Computed values

| Crystal | Space group | lab value | Functional | Result |
|---|---|---|---|---|
| monoclinic HfO$_2$ | P2$_1$/c, No. 14 | thermal conductivity 1.67 W/(m K) (monoclinic, 311 K) | Boltzmann equation in the hybrid HSE06 | share of the lattice thermal conductivity that is tunnelling between modes at 300 K by the Boltzmann equation in HSE06 2.90 %; ratio of the best direction's lattice thermal conductivity to the worst's at 300 K by the Boltzmann equation in HSE06 1.28; lattice thermal conductivity in its worst direction at 300 K by the Boltzmann equation in HSE06 10.32 W/(m K); mean width of the phonons, as a share of their frequency, at 300 K by the Boltzmann equation in HSE06 1.42 %; mean lattice thermal conductivity in HSE06 at 300 K 12.13 W/(m K) |
| BiTaO$_4$ | Pnna, No. 52 | - | Boltzmann equation in the hybrid HSE06 | share of the lattice thermal conductivity that is tunnelling between modes at 300 K by the Boltzmann equation in HSE06 16.34 %; ratio of the best direction's lattice thermal conductivity to the worst's at 300 K by the Boltzmann equation in HSE06 1.36; lattice thermal conductivity in its worst direction at 300 K by the Boltzmann equation in HSE06 3.21 W/(m K); mean width of the phonons, as a share of their frequency, at 300 K by the Boltzmann equation in HSE06 2.69 %; mean lattice thermal conductivity in HSE06 at 300 K 3.64 W/(m K) |
| CdZn$_3$O$_4$ | P$\bar{4}$3m, No. 215 | - | Boltzmann equation in the hybrid HSE06 | share of the lattice thermal conductivity that is tunnelling between modes at 300 K by the Boltzmann equation in HSE06 1.38 %; ratio of the best direction's lattice thermal conductivity to the worst's at 300 K by the Boltzmann equation in HSE06 1.00; lattice thermal conductivity in its worst direction at 300 K by the Boltzmann equation in HSE06 22.18 W/(m K); mean width of the phonons, as a share of their frequency, at 300 K by the Boltzmann equation in HSE06 1.06 %; mean lattice thermal conductivity in HSE06 at 300 K 22.2 W/(m K) |
| ZnBe$_3$Te$_4$ | P$\bar{4}$3m, No. 215 | - | Boltzmann equation in the hybrid HSE06 | share of the lattice thermal conductivity that is tunnelling between modes at 300 K by the Boltzmann equation in HSE06 0.77 %; ratio of the best direction's lattice thermal conductivity to the worst's at 300 K by the Boltzmann equation in HSE06 1.00; lattice thermal conductivity in HSE06 at 300 K in the worst direction 25.61 W/(m K); mean width of the phonons, as a share of their frequency, at 300 K by the Boltzmann equation in HSE06 0.42 %; mean lattice thermal conductivity at 300 K by the Boltzmann equation in HSE06 25.61 W/(m K) |
| La4O4S3 | Amm2 | - | Boltzmann equation in the hybrid HSE06 | share of the lattice thermal conductivity that is tunnelling between modes at 300 K by the Boltzmann equation in HSE06 3.90 %; ratio of the best direction's lattice thermal conductivity to the worst's at 300 K by the Boltzmann equation in HSE06 2.16; lattice thermal conductivity in HSE06 at 300 K in the worst direction 3.38 W/(m K); mean width of the phonons, as a share of their frequency, at 300 K by the Boltzmann equation in HSE06 1.85 %; mean lattice thermal conductivity at 300 K by the Boltzmann equation in HSE06 5.52 W/(m K) |
| ZnSiAsP | I2$_1$2$_1$2$_1$, No. 24 | - | Boltzmann equation in the hybrid HSE06 | share of the lattice thermal conductivity that is tunnelling between modes at 300 K by the Boltzmann equation in HSE06 0.44 %; ratio of the best direction's lattice thermal conductivity to the worst's at 300 K by the Boltzmann equation in HSE06 1.05; lattice thermal conductivity in its worst direction at 300 K by the Boltzmann equation in HSE06 19.27 W/(m K); mean width of the phonons, as a share of their frequency, at 300 K by the Boltzmann equation in HSE06 0.72 %; mean lattice thermal conductivity in HSE06 at 300 K 19.8 W/(m K) |
| BiGa2S4 | P4/nnc | - | Boltzmann equation in the hybrid HSE06 | share of the lattice thermal conductivity that is tunnelling between modes at 300 K by the Boltzmann equation in HSE06 5.28 %; ratio of the best direction's lattice thermal conductivity to the worst's at 300 K by the Boltzmann equation in HSE06 2.26; lattice thermal conductivity in HSE06 at 300 K in the worst direction 2.89 W/(m K); mean width of the phonons, as a share of their frequency, at 300 K by the Boltzmann equation in HSE06 2.18 %; mean lattice thermal conductivity at 300 K by the Boltzmann equation in HSE06 4.10 W/(m K) |
| Y$_3$ScO$_6$ | R$\bar{3}$, No. 148 | - | Boltzmann equation in the hybrid HSE06 | share of the lattice thermal conductivity that is tunnelling between modes at 300 K by the Boltzmann equation in HSE06 4.00 %; ratio of the best direction's lattice thermal conductivity to the worst's at 300 K by the Boltzmann equation in HSE06 1.10; lattice thermal conductivity in its worst direction at 300 K by the Boltzmann equation in HSE06 11.40 W/(m K); mean width of the phonons, as a share of their frequency, at 300 K by the Boltzmann equation in HSE06 1.50 %; mean lattice thermal conductivity in HSE06 at 300 K 12.2 W/(m K) |